First-principles data

LaZr2Si4 (Immm) by r²SCAN → ε1 at 633 nm -3.4, imaginary part of the dielectric function at 633 nm 24